DFT results

## Cu2MgSiSeS3 (space group Cm)
DFT-r2SCAN results
energy of the cheapest swap of two unlike atoms: 0.39 eV

## Zr4MnBi2 (space group I4/mcm)
DFT-r2SCAN results
energy of the cheapest swap of two unlike atoms: 2.70 eV

## Fe2Ge3 (space group R-3c)
DFT-r2SCAN results
energy of the cheapest swap of two unlike atoms: 1.74 eV

## Al2GaTe3 (space group C2/m)
DFT-r2SCAN results
energy of the cheapest swap of two unlike atoms: 0.01 eV

## Co5RuSc6 (space group Immm)
DFT-r2SCAN results
energy of the cheapest swap of two unlike atoms: 0.02 eV

## tetragonal Fe2B (space group I4/mcm)
DFT-r2SCAN results
energy of the cheapest swap of two unlike atoms: 3.05 eV

## GeMnTi (space group P-62m), elements: metals
DFT-r2SCAN results
energy of the cheapest swap of two unlike atoms: 1.31 eV

## fluorite-type CoSi2 (space group Fm-3m)
DFT-r2SCAN results
energy of the cheapest swap of two unlike atoms: 2.63 eV

## Y4BiS2 (space group Cmcm)
r2SCAN+rVV10 results
energy of the cheapest swap of two unlike atoms: 5.28 eV

## GeAs4Se8 (space group F-43m)
r2SCAN+rVV10 results
energy of the cheapest swap of two unlike atoms: 0.86 eV

## Re3Ni (space group Pmmn), elements: metals
r2SCAN+rVV10 results
energy of the cheapest swap of two unlike atoms: 1.19 eV

## CuInS4Sn (space group I-4), elements: metals
r2SCAN+rVV10 results
energy of the cheapest swap of two unlike atoms: 0.32 eV

## Al4MgNi (space group Cmcm), elements: metals
DFT-r2SCAN results
energy of the cheapest swap of two unlike atoms: 0.66 eV

## δ′-Al3Li
DFT-r2SCAN results
energy of the cheapest swap of two unlike atoms: 0.45 eV

## ordered Cu2Cd0.5Zn0.5SnS4 (space group C2), elements: metals
DFT-HSE06 results
energy of the cheapest swap of two unlike atoms: 0.10 eV

## Fe7Al (space group I4/mmm)
DFT-r2SCAN results
energy of the cheapest swap of two unlike atoms: -0.10 eV

## Ir3Y (space group R-3m)
DFT-r2SCAN results
energy of the cheapest swap of two unlike atoms: 2.60 eV

## MgNiGe (space group Pnma)
DFT-r2SCAN results
energy of the cheapest swap of two unlike atoms: 2.00 eV

## Be2MgTe3 (space group Cc)
DFT-r2SCAN results
energy of the cheapest swap of two unlike atoms: 0.04 eV

## GeLu2Te (space group R-3m)
r2SCAN+rVV10 results
energy of the cheapest swap of two unlike atoms: 0.77 eV

## Cu2S3SeSiZn (space group Cm)
DFT-r2SCAN results
energy of the cheapest swap of two unlike atoms: 0.22 eV

## As2Ba2Cd (space group Ibam), elements: metals
DFT-r2SCAN results
remark: another defect is cheaper
energy of the cheapest swap of two unlike atoms: 2.48 eV

## AlN4Zr6 (space group Cmcm)
DFT-r2SCAN results
energy of the cheapest swap of two unlike atoms: 3.67 eV

## chalcopyrite CdSnP2 (space group I-42d)
DFT-HSE06 results
energy of the cheapest swap of two unlike atoms: 1.01 eV

## CdNa2Se2 (space group Ibam), elements: metals
r2SCAN+rVV10 results
energy of the cheapest swap of two unlike atoms: 0.54 eV

## Ga2Mn4Ru3 (space group P-1)
DFT-r2SCAN results
energy of the cheapest swap of two unlike atoms: 0.25 eV

## AcSn5 (space group Immm)
DFT-r2SCAN results
energy of the cheapest swap of two unlike atoms: 1.74 eV

## SrCu3Al5 (space group Cmcm)
DFT-r2SCAN results
energy of the cheapest swap of two unlike atoms: 0.52 eV

## Cu2GeMgSe4 (space group I-42m)
DFT-HSE06 results
energy of the cheapest swap of two unlike atoms: 0.29 eV

## zinc blende GaSb (space group F-43m), elements: metals
r2SCAN+rVV10 results
energy of the cheapest swap of two unlike atoms: 1.40 eV

## α-CuInSe2, elements: metals
DFT-r2SCAN results
energy of the cheapest swap of two unlike atoms: 0.78 eV

## Ca6Cu2Sn7 (space group C2/m)
DFT-r2SCAN results
energy of the cheapest swap of two unlike atoms: 0.85 eV